Formula & Space group & Case & Functional & Result \\
\hline
CuBSe$_{2}$ & Pna2$_{1}$ & point defect Br$_{\mathrm{Se}}$, 4a site, fractional coordinates 0.06, 0.6, 0.66, growth limit where the defect forms most readily & r²SCAN with HSE06 band edges & ΔH$_{f}$ (E$_{F}$ = E$_{VBM}$ + E$_{g}$/2) 2.64 eV \\
1T-hafnium disulphide & - & substitutional vanadium on the Hf site & r²SCAN+rVV10 with HSE06 band edges & (+/0) CTL above the VBM 0.24 eV; donor ionization energy (+/0) 1.62 eV; acceptor ionization energy (0/−) 0.74 eV; (0/−) CTL below the CBM 1.11 eV; (−/2−) CTL above the VBM 1.62 eV; (−/2−) CTL below the CBM 0.24 eV \\
YAu3Si2 & C2/m & (001) surface, ending in Au over Au and Si & r2SCAN & vacuum work function 4.55 eV \\
thortveitite-type zinc diphosphate(11$\bar{1}$) & - & half a layer of O termination above half a layer of O and P, from the bulk band edges & r2SCAN & CBM depth below vacuum 4.60 eV \\
Cu$_{6}$Zn$_{3}$Sn$_{3}$Se$_{4}$S$_{8}$(010) & Cm & Zn$_{3}$Sn$_{3}$Se$_{4}$S$_{2}$ termination above Cu$_{6}$S$_{6}$, from the bulk band edges & HSE06 & valence band maximum below the vacuum level 5.68 eV \\
rock-salt barium telluride & Fm$\bar{3}$m & point defect F$_{\mathrm{Te}}$ & r²SCAN+rVV10 with HSE06 band edges & (+/0) CTL above the VBM 2.26 eV; donor ionization energy (+/0) 0.04 eV \\
HfTeS$_{4}$ & C2/m & - & r²SCAN+rVV10 & computed min. direct gap 1.15 eV; computed energy gap including spin-orbit interaction 1.03 eV \\
K3(SeO4)F & I4/mcm & interstitial H & HSE06 & (+/−) CTL above the VBM 3.89 eV; (+/−) CTL below the CBM 2.32 eV \\